Simulation summary

[r2SCAN] CoIr (Pnma): Fermi-level density of states g(EF) in the presence of SOC = 1.07 per eV per atom, cohesive energy per atom with spin-orbit coupling (SOC) = 5.47 eV atom⁻¹
[r2SCAN] CaAg (Pm-3m): C_abs/V of a small sphere in water (400–700 nm) = 48 μm²/μm³, C_abs/V of a small sphere in water (700–1350 nm) = 7.7 μm²/μm³
[r2SCAN] Ta4V2Si3C3 (C2/c): calculated electronic band gap Eg with SOC included = 0.00 eV
[r2SCAN] Mg2TiIr3 (Cmmm): Fermi-level density of states g(EF) in the presence of SOC = 0.25 per eV per atom, cohesive energy per atom with spin-orbit coupling (SOC) = 5.24 eV atom⁻¹
[r²SCAN+rVV10] Fr5AuH4 (Immm): electron m* (∥ a) = 0.28 m₀, effective mass of electrons along the crystallographic b axis = 0.50 m₀, conduction-band effective mass along c = 3.3 m₀
[r2SCAN] Na2UN3 (C2/m): hole mass along the b-axis = 0.86 m₀, mh* (6° from a) = 1.9 m₀, mh* (6° from c*) = 11 m₀
[GW (G0W0@HSE06)] Cu2ZnSnSe3S (P1): quasiparticle renormalization factor Z at the VBM = 0.73, Z factor at the conduction band edge = 0.77
[HSE06] LiBi3O4I2 (Amm2): calculated energy gap = 2.7 eV